{"compound": "Ga4Te3", "space_group": "Pnnm", "method": "AMSET without the carriers' screening of phonons (r2SCAN's bands fitted to HSE06's, with spin-orbit coupling)", "μ_h (AMSET, 600 K) [cm²/(V s)]": 82, "maximum p-type power factor at 600 K from AMSET [μW/(cm K²)]": 6.8, "AMSET thermopower at 600 K for 10¹⁹ cm⁻³ hole doping [uV/K]": 232, "maximum p-type thermoelectric figure of merit at 600 K (assumed κ_L)": 0.35, "μ_h (AMSET, 600 K, second-best axis) [cm²/(V s)]": 85, "hole POP scattering rate at 600 K (undoped crystal) [per ps]": 69.4}
{"compound": "Ba2AgInO4", "space_group": "P4/mbm, No. 127", "system": "temperature: 600, bands: hse06, carriers: holes, doping: 19", "method": "AMSET without the carriers' screening of phonons (r2SCAN's bands fitted to HSE06's, with spin-orbit coupling)", "μ_h (AMSET, 600 K) [cm²/(V s)]": 4, "μ_h (AMSET, 600 K, second-best axis) [cm²/(V s)]": 6, "polar optical phonon (POP) fraction of intrinsic hole scattering at 600 K [%]": 98, "hole POP scattering rate at 600 K (undoped crystal) [per ps]": 555.2, "AMSET-calculated mobility at 600 K for a hole concentration of 10¹⁹ cm⁻³ [cm²/(V s)]": 4, "AMSET-predicted p-type electrical conductivity at a carrier density of 10¹⁹ cm⁻³ and T = 600 K [S/cm]": 6}
{"compound": "CdInPS", "space_group": "R3m, No. 160", "method": "AMSET without the carriers' screening of phonons (r2SCAN's bands fitted to HSE06's, with spin-orbit coupling)", "μ_h (AMSET, 600 K) [cm²/(V s)]": 23, "maximum p-type power factor at 600 K from AMSET [μW/(cm K²)]": 13.6, "AMSET thermopower at 600 K for 10¹⁹ cm⁻³ hole doping [uV/K]": 386, "maximum p-type thermoelectric figure of merit at 600 K (assumed κ_L)": 0.49, "μ_h (AMSET, 600 K, second-best axis) [cm²/(V s)]": 32, "hole POP scattering rate at 600 K (undoped crystal) [per ps]": 115.2}
{"compound": "magnesium cyanamide", "space_group": "R-3m, No. 166", "method": "AMSET without the carriers' screening of phonons (r2SCAN's bands fitted to HSE06's, with spin-orbit coupling)", "μ_h (AMSET, 600 K) [cm²/(V s)]": 2, "maximum p-type power factor at 600 K from AMSET [μW/(cm K²)]": 4.6, "AMSET thermopower at 600 K for 10¹⁹ cm⁻³ hole doping [uV/K]": 496, "maximum p-type thermoelectric figure of merit at 600 K (assumed κ_L)": 0.22, "μ_h (AMSET, 600 K, second-best axis) [cm²/(V s)]": 2, "hole POP scattering rate at 600 K (undoped crystal) [per ps]": 514.2}
{"compound": "PbSnS2", "space_group": "Pmc21, No. 26", "method": "AMSET without the carriers' screening of phonons (r2SCAN's bands fitted to HSE06's, with spin-orbit coupling)", "μ_h (AMSET, 600 K) [cm²/(V s)]": 24, "maximum p-type power factor at 600 K from AMSET [μW/(cm K²)]": 5.4, "AMSET thermopower at 600 K for 10¹⁹ cm⁻³ hole doping [uV/K]": 301, "maximum p-type thermoelectric figure of merit at 600 K (assumed κ_L)": 0.27, "μ_h (AMSET, 600 K, second-best axis) [cm²/(V s)]": 25, "hole POP scattering rate at 600 K (undoped crystal) [per ps]": 143.9}
{"compound": "chalcopyrite LiInSe2", "space_group": "I-42d", "method": "AMSET without the carriers' screening of phonons (r2SCAN's bands fitted to HSE06's, with spin-orbit coupling)", "μ_h (AMSET, 600 K) [cm²/(V s)]": 7, "maximum p-type power factor at 600 K from AMSET [μW/(cm K²)]": 7.6, "AMSET thermopower at 600 K for 10¹⁹ cm⁻³ hole doping [uV/K]": 441, "maximum p-type thermoelectric figure of merit at 600 K (assumed κ_L)": 0.35, "μ_h (AMSET, 600 K, second-best axis) [cm²/(V s)]": 7, "hole POP scattering rate at 600 K (undoped crystal) [per ps]": 240.0}
{"compound": "Ga4GeSb2Se", "space_group": "I-42m, No. 121", "method": "AMSET without the carriers' screening of phonons (r2SCAN's bands fitted to HSE06's, with spin-orbit coupling)", "μ_h (AMSET, 600 K) [cm²/(V s)]": 128, "maximum p-type power factor at 600 K from AMSET [μW/(cm K²)]": 33.9, "AMSET thermopower at 600 K for 10¹⁹ cm⁻³ hole doping [uV/K]": 340, "maximum p-type thermoelectric figure of merit at 600 K (assumed κ_L)": 1.05, "μ_h (AMSET, 600 K, second-best axis) [cm²/(V s)]": 127, "hole POP scattering rate at 600 K (undoped crystal) [per ps]": 27.3}
{"compound": "kesterite Ag2ZnGeS4", "space_group": "I-4", "method": "AMSET without the carriers' screening of phonons (r2SCAN's bands fitted to HSE06's, with spin-orbit coupling)", "μ_h (AMSET, 600 K) [cm²/(V s)]": 5, "maximum p-type power factor at 600 K from AMSET [μW/(cm K²)]": 11.6, "AMSET thermopower at 600 K for 10¹⁹ cm⁻³ hole doping [uV/K]": 528, "maximum p-type thermoelectric figure of merit at 600 K (assumed κ_L)": 0.50, "μ_h (AMSET, 600 K, second-best axis) [cm²/(V s)]": 5, "hole POP scattering rate at 600 K (undoped crystal) [per ps]": 223.6}